formula  method  remark  log10 of the tunnelling current at breakdown [A/cm²]
1-µm-thick Al₃InP₄ doped at 3×10¹⁶ cm⁻³  VASP (PBE)  an upper limit  -20
1.04 µm of AlAs, doped to 5e15 cm⁻³  band-to-band tunnelling in the simulated diode, from HSE06-matched PBE bands  an upper limit  -20
3C-SiC voltage-blocking layer 10 µm thick with a dopant concentration of 2·10¹⁵ cm⁻³  VASP (PBE)  an upper limit  -20
Ga₂AsP (0.9 µm, 1e15 cm⁻³ doping)  band-to-band tunnelling in the simulated diode, from HSE06-matched PBE bands  an upper limit  -20
Al₃GaAs₃P (1.05 µm, 1e15 cm⁻³ doping)  VASP (mBJ)  an upper limit  -20
Al₃GaSb₄ (0.65 µm, 1e15 cm⁻³ doping)  band-to-band tunnelling in the simulated diode, from HSE06-matched PBE bands  an upper limit  -20
AlGaAs₂ (1 µm, 1e15 cm⁻³ doping)  VASP (mBJ)  an upper limit  -20
10 µm, 7×10¹⁵ cm⁻³ doped 2H-BP drift layer  VASP (PBE)  an upper limit  -20
1.4 µm of Al3GaAs4, doped to 2e16 cm⁻³  band-to-band tunnelling in the simulated diode, from HSE06-matched PBE bands  an upper limit  -20
2H-C layer 10 µm thick doped at 5×10¹⁵ cm⁻³  Band-to-band tunnelling model with HSE06 gap and PBE momentum matrix elements  an upper limit  -20
20 um of 2H-AlGaN₂ at a doping level of 2.8E16/cm3  Band-to-band tunnelling model with HSE06 gap and PBE momentum matrix elements  -  -13
3C-BN voltage-blocking layer 20 µm thick with a dopant concentration of 2·10¹⁵ cm⁻³  VASP (PBE)  an upper limit  -20
AlGa₃P₄ (2.5 µm, 8e15 cm⁻³ doping)  VASP (mBJ)  an upper limit  -20
GaAs (0.6 µm, 1e15 cm⁻³ doping)  VASP (mBJ)  an upper limit  -20
(GeSi)(Si) (1.52 µm, 2e15 cm⁻³ doping)  VASP (mBJ)  an upper limit  -20
GeSi (1 µm, 1e15 cm⁻³ doping)  VASP (mBJ)  an upper limit  -20